Within HSE06, C on the O site (C_O) in hafnia (space group Pca2₁, #29) (charge +3, spin 1/2, on the O site with 4 Hf at a mean 2.18 Å, about C1 symmetry) (remark: the electron may be partly the host's own) is found to have a total spin-up minus spin-down population of the C atoms of 0.58 electrons, a total spin-up minus spin-down population of the Hf atoms of 0.15 electrons and a total spin-up minus spin-down population of the O atoms of 0.27 electrons.
Cl on the C site (Cl_C) in 3C-silicon carbide (3C polytype, charge +2, spin 1/2, about Td symmetry) was studied in r2SCAN on HSE06 geometries (remark: the cell is far too small for this state), where its total spin-up minus spin-down population of the C atoms equals 0.19 electrons, its total spin-up minus spin-down population of the Cl atoms equals 0.01 electrons and its total spin-up minus spin-down population of the Si atoms equals 0.80 electrons.